First-principles data

1. Cd8S5Se3 in Pm, Cd-site Ga (site 8 of 8), 1 out of 16: LDA lattice constant a 6.781 Å, lattice constant b 4.145 Å, lattice constant c 14.33 Å, mean distance from the doped site to its 4 nearest neighbours 2.395 Å, change in volume per atom -0.223 %
2. CuPt-ordered InGaAs2 in R3m, neutral In vacancy, 28-atom cell, from the pure elements: r2SCAN (remark: doubtful: it includes the strain energy of another functional's geometry) defect formation energy 3.5 eV
3. TiNbInC in P-6m2: PBEsol density of states within about 0.4 eV of the Fermi level 0.372 states/eV per atom
4. CdZnO2, (11-20)-cut slab, about 8 Å thick, orientation given in the ordered crystal's axes, with mercury in place of the outermost cadmium: PBEsol mean distance to the nearest neighbour 1.973 Å, height between the outermost atoms 7.136 Å, distance from a replaced site to the nearest atom of the rest of the film 2.031 Å
5. Ga5PAs4 in I-4, Ga-site Sn (next to 3 As and 1 P), 1 out of 15: PBE calculated gap between filled and empty levels 0.000 eV
6. SiGe in I-4m2: PBE (remark: doubtful: it includes the strain energy of another functional's geometry) energy of formation 0.0 eV/atom
7. SrSnS3 in Pnma: PET-OMAD-S+D3(BJ) (machine-learned potential) volume 21 Å³/atom
8. In2BAs3 in P3m1, ε_biaxial = +3%, strain plane (0001) in the ordered-cell basis: PBE density of states within about 0.4 eV of the Fermi level 0.089 states/eV per atom
9. NbVO5 in Pmn21, (100) surface, 5.6 Å film: r2SCAN electron affinity 5.1 eV
10. low-temperature Mn4Al11, Al-site Fe (site 3 of 6), 1 out of 22: PBEsol lattice constant a 4.978 Å, lattice constant b 5.008 Å, lattice constant c 8.670 Å, mean distance from the doped site to its 12 nearest neighbours 2.664 Å, change in volume per atom -0.294 %
11. PtPdGeSi in Pmn2_1, (100) slab, film thickness 7.2 Å: LDA density of states within about 0.2 eV of the Fermi level 0.398 states/eV per atom
12. ScAgS2 in R3m, (11-20) slab, film thickness 3.7 Å: PBEsol calculated smallest direct gap 2.037 eV